DFT results

[r²SCAN+U] Ag2NiMnO4 (P2/c) (remark: without LO-TO splitting): highest phonon wavenumber at q = 0 (without LO–TO splitting) = 641 cm⁻¹
[r²SCAN, intrinsic part, bands filled at 300 K] HgPb2Bi2 (I4/mmm): unconventional spin Hall conductivity (r²SCAN, spin polarisation along the spin flow) = 111 ħ/e S/cm, spin-Hall conductivity (SHC) at the r²SCAN level = 521 ħ/e S/cm
[HSE06] BaGaIO6 (P312): total magnetic moment per atom = 0.0 Bohr magnetons per atom
[r²SCAN] double perovskite Cs2NaInCl6, (1 1 1) surface plane: γ_surf = 0.2 J m-2
[AMSET without the carriers' screening of phonons (r²SCAN's bands fitted to HSE06's, with spin-orbit coupling)] CsLiZnS2 (I-4m2): Fröhlich scattering fraction for electrons in the impurity-free crystal at 600 K = 98 %, AMSET n-type PF_best/PF_worst at 600 K and the optimal doping for the best axis = 1.8, n-type PF_max at 600 K (AMSET, best axis) = 2.2 μW/(cm K²), AMSET n-type conductivity at 600 K for n = 10¹⁹ cm⁻³ = 29 S/cm, AMSET carrier mobility at an n-type doping level of 10¹⁹ cm⁻³ and T = 600 K = 18 cm² V⁻¹ s⁻¹
[an optimally tuned hybrid (PBE-based)] ordered AlSb0.5P0.5 (I-42d): SR exact-exchange weight from optimal tuning = 29.0 %, mean-square spread of the Wannier orbital chosen for optimal tuning = 3.87 Å²
[r²SCAN] Sc6Ir7Ga16 (Fm-3m): atomic volume = 16 Å^3/atom
[a thermal average over PBEsol's bands (fitted to HSE06's, with spin-orbit coupling)] zinc-blende GaAs (F-43m): conductivity effective mass of holes from the HSE06 band structure = 0.394 m_e
[HSE06] AlVO3 (R-3), temperature: 300 (remark: without scattering by spins): largest eigenvalue of the κ_l tensor at room temperature (HSE06 + BTE) = 22.93 W m⁻¹ K⁻¹, directionally averaged lattice thermal conductivity κ_L of the isotopically pure crystal at room temperature from the HSE06 phonon BTE = 21.61 W m⁻¹ K⁻¹, a-axis lattice thermal conductivity at room temperature (BTE, HSE06) = 20.76 W m⁻¹ K⁻¹, BTE-calculated LTC along the b axis at room temperature using HSE06 = 20.88 W m⁻¹ K⁻¹, c-axis lattice thermal conductivity at room temperature from the Boltzmann transport equation with HSE06 = 22.48 W m⁻¹ K⁻¹
[r²SCAN] Ba3Pt2Zn2As4 (C2/m), (21-1) surface: γ_surf = 0.6 J m-2
[r²SCAN] Ti2SiC (P6_3/mmc): hyperbolic bandwidth = 0.00 eV, CIE 1976 a,b chroma = 0.0, CIE 1976 lightness (L*) = 74, red–green coordinate a* = 0.00, yellowness (b*) = 0.0, smallest principal plasma frequency ħω_p = 4.34 eV
[r²SCAN] Y2PdSb2 (R3m): total magnetic moment per atom = 0.0 Bohr magnetons per atom
[r²SCAN+rVV10] SrSe3 (Aea2): density ρ = 4.76 g/cc, ΔE vs. competing phases = 53 meV atom⁻¹, cohesion energy = 3.65 eV/atom
[r²SCAN] Ba3CoN3 (P6_3/m): density ρ = 5.34 g/cc, ΔE vs. competing phases = -12 meV atom⁻¹, cohesion energy = 4.22 eV/atom, DOS(E_F) = 0.15 per eV per atom
[r²SCAN] La3As2Se (Immm): shear modulus = 42 GPa, modulus of elasticity = 106 GPa
[HSE06] Ca3Ga2Ge4O14 (C2): calculated VBM–CBM gap = 5.1 eV
[r²SCAN+rVV10] Al2SiO5 (Pnnm): r2SCAN-BTE phonon thermal conductivity at room temperature, maximised over all directions = 16.31 W m⁻¹ K⁻¹
[r²SCAN] Nb6RhPd (Pm-3): total magnetic moment per atom = 0.0 Bohr magnetons per atom
[r²SCANh] Cu2Al2SeS3 (C2): atomic volume = 19 Å^3/atom
[Boltzmann equation in r²SCAN] Sr2VN3 (C2/c): fraction of the phonon thermal conductivity carried by interband tunneling at room temperature (r2SCAN BTE) = 23.36 %, r2SCAN Boltzmann-transport lattice thermal conductivity anisotropy (highest/lowest direction) at room temperature = 1.49, smallest principal value of the lattice thermal conductivity tensor at room temperature from the Boltzmann transport equation with r²SCAN = 1.47 W m⁻¹ K⁻¹, average frequency-normalised phonon linewidth at room temperature (Boltzmann transport, r2SCAN) = 3.40 %, r2SCAN direction-averaged lattice thermal conductivity κ_L at room temperature = 1.73 W m⁻¹ K⁻¹
[r²SCAN+rVV10] K2AgRhCl6 (P-3m1): shear modulus = 5 GPa, modulus of elasticity = 13 GPa
[r²SCAN] Ni3In7 (Im-3m), (211) surface, no spin: γ_surf = 0.9 J m-2
[r²SCAN+rVV10] Ba2InO (Cmcm): middle principal plasma frequency normalised by the highest = 0.38, integrated solar absorptance A_sol of an optically flat surface = 53 %, visible light transmittance of a film 200 nm thick = 0.00 %, plasmonic quality factor −ε_1/ε_2 at 555 nm = 0.18, reflectivity R(λ = 555 nm) = 49 %, polarization-dependent reflectance difference (555 nm) = 18 points
[r²SCAN] MnFe4 (Fmmm), (1 1 0) surface plane: E_vac − E_F = 4.0 eV